First-principles data

crystal & case & theory & remark & bond length N-Si [Å] & bond length N-Al (to the adsorbate) [Å] \\
\hline
beta-Si3N4 (10-10) (clean surface) & surface N atom (bonded to 2 Si, and to Al of the adsorbate; level with the adsorbate-free surface's top heavy atom; one of 2 alike) beside reacted AlCl3 (split into AlCl (on N) and 2 × Cl (on Si)), coverage 0.76 × 10¹⁴ cm⁻² & r²SCAN+rVV10 & other products may be lower & 1.69 & 1.82 \\